First-principles data

Sc3Ru2RhSn3 (P-62m, No. 189); r²SCAN; colour parameter L*: 74; CIE a*: 2; yellowness (b*): -4; C*ab: 4
ordered Ta0.5Nb0.5Au (Cmm2, No. 35); r²SCAN; DOS at EF with SOC: 0.65 per eV per atom
MgBr2·6H2O (C2/m, No. 12); r2SCAN+rVV10; average electron effective mass: 0.42 mₑ
Rh3Ir2Cu (P4/mmm, No. 123); r²SCAN; bare Drude plasma energy: 7.01 eV; lowest unscreened intraband plasma energy over electric-field directions: 6.26 eV; plasmonic figure of merit −ε′/ε″ at 633 nm: 0.84; percentage of solar radiation absorbed by an opaque slab: 20 %; daylight transmission at 10 nm thickness: 11 %; hyperbolic bandwidth: 0.00 eV
Ti8CuSn2 (C2/m, No. 12); r²SCAN; DOS at EF with SOC: 0.63 per eV per atom
NaPb2PuO6 (R3, No. 146); r2SCAN+U; energy above hull (E_hull): 138 meV atom⁻¹; ρ: 8.48 g/cm3
Mg5HfIr6 (Cmmm, No. 65); r²SCAN; DOS at EF with SOC: 0.39 per eV per atom; binding energy per atom relative to free atoms (SOC included): 4.93 eV per atom
MgNi2Ga (Fm-3m, No. 225); r²SCAN; bulk modulus B: 138 GPa
NiPt6Zn (P4/mmm, No. 123); r²SCAN; DOS at EF with SOC: 1.09 per eV per atom; binding energy per atom relative to free atoms (SOC included): 4.82 eV per atom
Ni7Cu4Zn (P-1, No. 2); r²SCAN; bulk modulus B: 189 GPa
Fe3AuO (Cmcm, No. 63); r²SCAN; theoretical energy gap: 0.00 eV
Y5BiTe4 (I4/mmm, No. 139); r2SCAN+rVV10; band center ε_5s − EF of occupied Te states: -12.99 eV; 5p orbital population per Te atom (occupied states): 4.5; band center ε_5p − EF of occupied Te states: -4.69 eV